DFT results

According to DFT (r2SCAN), AlIn₂P₃ (I-4m2) has a mean onsite force constant of the indium atoms of 149 N/m, a mean onsite force constant of the aluminum atoms of 158 N/m and a mean onsite force constant of the phosphorus atoms of 175 N/m. At the r²SCAN+rVV10 level, K4BeAs2 (R-3m) shows a mean onsite force constant of the potassium atoms of 27 N/m, a mean onsite force constant of the beryllium atoms of 139 N/m and a mean onsite force constant of the arsenic atoms of 94 N/m. According to DFT (r2SCAN), ytterbium(II) chloride (YbCl₂) (Pbca) has a mean onsite force constant of the ytterbium atoms of 78 N/m and a mean onsite force constant of the chlorine atoms of 62 N/m. At the r²SCAN+rVV10 level, caesium dichloroiodide (CsICl₂) (R-3m) shows a mean onsite force constant of the cesium atoms of 22 N/m, a mean onsite force constant of the iodine atoms of 83 N/m and a mean onsite force constant of the chlorine atoms of 54 N/m. According to r²SCAN+rVV10, Sr2AuBi (Fm-3m) has a mean onsite force constant of the strontium atoms of 55 N/m, a mean onsite force constant of the gold atoms of 14 N/m and a mean onsite force constant of the bismuth atoms of 70 N/m. At the r²SCAN+U level, Mg₆MnO₈V (P4/mmm) shows a mean onsite force constant of the magnesium atoms of 174 N/m, a mean onsite force constant of the manganese atoms of 185 N/m, a mean onsite force constant of the vanadium atoms of 268 N/m and a mean onsite force constant of the oxygen atoms of 185 N/m. At the DFT (r2SCAN) level, Li2GaAlSe4 (I-4) shows a mean onsite force constant of the lithium atoms of 43 N/m, a mean onsite force constant of the gallium atoms of 160 N/m, a mean onsite force constant of the aluminum atoms of 176 N/m and a mean onsite force constant of the selenium atoms of 126 N/m. At the DFT (r2SCAN) level, Cr₂MnSSe₃ (Cm) shows a mean onsite force constant of the manganese atoms of 69 N/m, a mean onsite force constant of the chromium atoms of 166 N/m, a mean onsite force constant of the selenium atoms of 120 N/m and a mean onsite force constant of the sulfur atoms of 136 N/m. According to DFT (r2SCAN), CuGaGeS₄ (I-4) has a mean onsite force constant of the copper atoms of 65 N/m, a mean onsite force constant of the gallium atoms of 180 N/m, a mean onsite force constant of the germanium atoms of 245 N/m and a mean onsite force constant of the sulfur atoms of 156 N/m. According to r²SCAN+rVV10, Ba3InS4Cl (I4/mcm) has a mean onsite force constant of the barium atoms of 67 N/m, a mean onsite force constant of the indium atoms of 185 N/m, a mean onsite force constant of the sulfur atoms of 94 N/m and a mean onsite force constant of the chlorine atoms of 49 N/m. At the r²SCAN+U level, NiAs2O6 (P-31m) shows a mean onsite force constant of the nickel atoms of 145 N/m, a mean onsite force constant of the arsenic atoms of 612 N/m and a mean onsite force constant of the oxygen atoms of 298 N/m. According to r²SCAN+U, B₄BiCr₃O₁₂ (R32) has a mean onsite force constant of the bismuth atoms of 170 N/m, a mean onsite force constant of the chromium atoms of 377 N/m, a mean onsite force constant of the boron atoms of 603 N/m and a mean onsite force constant of the oxygen atoms of 347 N/m.